Formula, Symmetry, System, Theory, Remark, Result
α-quartz SiO2, P3221, "Sn on Si's site next to interstitial Li, charge +1, atom: O with 1 Si at 1.63 Å, 1 Li at 1.96 Å and 1 Sn at 1.96 Å, 2.0 Å from the defect", r2SCAN meta-GGA, -, Bader charge of O (ground state) -1.47 e; change in the Bader charge of O (from the perfect crystal) 0.15 e
amorphous HfO2 with 6.7 OH per nm², -, "surface O atom (bonded to 2 H and Hf; donating an H bond to O; 1.1 Å below the adsorbate-free surface's top heavy atom) beside reacted MoOCl4 (split into Cl3MoO (on O) and Cl (on Hf)), coverage 0.84 per nm²", r²SCAN on r²SCAN+rVV10 geometries, "one small patch, and a learned potential made the glass; other products may be lower", "Bader charge of O (ground state) -1.30 e; Bader charge of O (with the core hole, counting its charge) -0.87 e"